MoAsF6 (R-3) by HSE06+BSE => E_B of the lowest-lying direct exciton 3.198 eV, lowest bright exciton energy 3.023 eV, strong-absorption onset (α = 10 μm⁻¹) 2.997 eV
YSc2Hf3N6 (C2/m) by PET-OMAD-S (machine-learned potential) => Voigt–Reuss–Hill shear modulus 157.9 GPa, E_VRH 384.1 GPa, Hill-averaged Poisson ratio 0.216, longitudinal wave velocity of the polycrystalline aggregate 6.799 km s⁻¹, shear sound speed (polycrystalline) 4.093 km s⁻¹, Debye characteristic temperature from elastic data 593.3 K
triclinic C16H16N2Se4 (P-1, No. 2), with the lattice vectors of C16H16N2S4 by r2SCAN+D3(BJ)+SOC (remark: doubtful) => m_e* 1.65 m_0
hexagonal CaCuAs (P-6m2, No. 187) by HSE06 => DOS near E_F (about ±0.2 eV) 0.123 states/eV per atom
cyclohexasulfur (elemental sulfur), (0001) plane strained biaxially by +0.75% by MGGAC (remark: doubtful) => m_e* 1.50 m_0
rhombohedral V3CoNi3Si5 (R3m, No. 160) by BEEF-vdW (remark: doubtful: it includes the strain energy of another functional's geometry) => formation enthalpy -0.2 eV/atom
stannite Cu2HgSnSe4 (I-42m), +2.4% biaxial strain in the (001) plane by PBEsol => strain energy 4.727 meV/atom, average in-plane stress (σ_xx + σ_yy)/2 (tensile > 0) 1.305 GPa
Sr3NiNb2O9 (P-3m1) by HSE06 => calculated energy band gap 4.0 eV
RbKNaSb (P-3m1) by r2SCAN => Debye characteristic temperature from elastic data 177.8 K
cubic Ba2WAlO6 (Fm-3m, No. 225) by PBEsol => Hill-averaged Poisson ratio 0.264, longitudinal wave velocity of the polycrystalline aggregate 6.341 km s⁻¹, shear sound speed (polycrystalline) 3.589 km s⁻¹, Debye characteristic temperature from elastic data 514.9 K
cubic yttrium monocarbide (F-43m, No. 216) by optB88-vdW => atomic volume 20 Å³ per atom
NaSeO4 (P-1) by PBEsol => strong-absorption onset (α = 10 μm⁻¹) 4.295 eV, reflectance at 589 nm 8.895 %, index of refraction at 589 nm 1.850, imaginary refractive index (589 nm) 0.000, index of refraction at 193 nm 1.869, imaginary refractive index (193 nm) 0.397
rhombohedral PbB2ZrO6 (R-3, No. 148) by PBEsol => hole conductivity effective mass (directional harmonic mean) 1.863 m_0, Voigt–Reuss–Hill shear modulus 45.67 GPa, E_VRH 120.6 GPa, elastic constant C11 245.0 GPa, elastic constant C12 90.35 GPa
HfTaIr6 (Fm-3m) by MS1 => calculated energy band gap 0.0 eV
cubic strontium fluorotitanate (Fm-3m, No. 225) by PET-OMat-S (machine-learned potential) => Voigt–Reuss–Hill shear modulus 18.89 GPa, E_VRH 50.27 GPa, elastic constant C11 128.0 GPa, elastic constant C12 10.26 GPa, elastic constant C44 6.61 GPa, Hill-averaged Poisson ratio 0.331
Y6WS12 (R-3), -2.4% biaxial strain in the (0001) plane by PBEsol => atomic volume 22 Å³ per atom